First-principles data

Calculations on the etch step (*O)2(*SiH)SiH + F2(g) → (*O)(*SiH)SiHF + *OF (F2 breaking the Si-O back bond; O inserted in two of its back bonds) on Si(100)-(2×1), with one H on each dimer atom (1.18 nm² cell) with r²SCAN+rVV10 (remark: its k-points omit Γ, so the gap may be too wide) yield a pre-reaction highest occupied energy level of the slab with respect to vacuum of -5.26 eV, an E_LUMO (slab, before reaction, vs. vacuum) of -3.48 eV, a vacuum-referenced energy of the slab's highest occupied state after reaction and desorption of any volatile product of -5.55 eV and a slab LUMO energy vs. vacuum after reaction, with any gas-phase product removed of -3.99 eV.

With r²SCAN+rVV10, we obtain for the reaction SiH2Cl2(g) → SiH2Cl* + Cl* (dissociative adsorption; SiH2Cl goes to the N atom and Cl to the Ga atom) at two bonded surface atoms (bare Ga and bare N) on clean GaN(11-20) surface (cell area 1.14 nm²) (remark: its k-points omit Γ, so the gap may be too wide) a vacuum-aligned highest occupied eigenvalue of the initial slab of -6.20 eV and a pre-reaction slab LUMO (vs. vacuum) of -3.12 eV.

With r²SCAN+rVV10, we obtain for the etch step (*O)2TiF2 + HF(g) + H2O(g) → (*O)TiF3 + *OH + H2O(g) (HF breaking the Ti-O back bond, with H2O as the proton's relay; once the site has reacted with 1 HF; Ti in place of the reacting Si atom; the site also has a dative bond to *OH) on α-cristobalite SiO2(101) with 4.9 single silanols per nm² (1.63 nm² cell) a pre-reaction highest occupied energy level of the slab with respect to vacuum of -8.30 eV, an E_LUMO (slab, before reaction, vs. vacuum) of -3.75 eV, a vacuum-referenced energy of the slab's highest occupied state after reaction and desorption of any volatile product of -8.03 eV and a slab LUMO energy vs. vacuum after reaction, with any gas-phase product removed of -4.30 eV.

With r²SCAN+rVV10, we obtain for the etch step (*N)SiF3 + FNO(g) → *N(NO) + SiF4(g) (FNO breaking the last Si-N back bond; once the site has reacted with 2 HF) on amorphous Si₃N₄ with F and NH surface densities of 4.3 and 4.3 nm⁻², respectively (Si site with initial Si-F bond lengths of 1.57, 1.58 and 1.58 Å and Si-N of 1.67 Å, cleavage of the 1.67 Å bond, 1.16 nm² surface cell) (remark: one patch of a glass that a learned potential made; one site of one small amorphous model; the surface is metastable, as it has a lower form) a pre-reaction highest occupied energy level of the slab with respect to vacuum of -6.19 eV and an E_LUMO (slab, before reaction, vs. vacuum) of -1.97 eV.

Calculations on a full inhibitor layer of butylphosphonic acid (bound by BuPO3H2 → PC4H10O3* + H*) on AlN(0001), with NH2 on three in four of the top Al atoms and NH3 on the rest (1.00 nm² cell, 4.0 molecules per nm²) with r²SCAN+rVV10 (remark: one edge is a state of the slab's back; the polar slab has an unscreened field; this layer may not form) yield an E_HOMO − E_vac of the slab of -6.20 eV and a LUMO energy of the slab relative to the vacuum level of -4.28 eV.

Calculations on the etch step (*Ge)2SiCl2 + HCl(g) → (*Ge)SiCl3 + *GeH (HCl breaking the Si-Ge back bond; once the site has reacted with 1 Cl2) on chlorine-passivated Si₀.₅Ge₀.₅(100)-2×1 surface with a single Cl bonded to every dimer atom (Si site with initial bond lengths Si-Cl 2.03, 2.09 Å and Si-Ge 2.37, 2.43 Å, breaking the 2.37 Å bond, 1.22 nm² cell) with r²SCAN+rVV10 (remark: includes the strain of a crowded layer; its k-points omit Γ, so the gap may be too wide; one random arrangement of the alloy) yield a pre-reaction highest occupied energy level of the slab with respect to vacuum of -6.29 eV and an E_LUMO (slab, before reaction, vs. vacuum) of -4.82 eV.

With r²SCAN+rVV10, we obtain for an amorphous HfO₂ surface with a starting OH density of 6.7 nm⁻², of which 5.0 nm⁻² has been replaced by bromine (1.20 nm² supercell) (remark: a rebuilt layer, which a real surface needn't reach; one patch of a glass that a learned potential made) a HOMO level of the slab relative to vacuum of -7.38 eV and a CBM of the slab vs. vacuum of -3.41 eV.

Calculations on germanium (100) surface, initially bare with p(2×2) buckled dimers, with 9.4 × 10¹⁴ F atoms/cm² adsorbed (1.28 nm² supercell) with HSE06//r²SCAN+rVV10 (remark: a rebuilt layer, which a real surface needn't reach; r2SCAN+rVV10 missed its lab check on level shifts) yield a HOMO level of the slab relative to vacuum of -7.63 eV and a CBM of the slab vs. vacuum of -5.97 eV.

Calculations on initially bare wurtzite ZnO(10-10), after replacing 6.0 O per nm² by 2 F each (1.34 nm² cell) with r²SCAN+rVV10 yield a HOMO level of the slab relative to vacuum of -7.26 eV and a CBM of the slab vs. vacuum of -5.89 eV.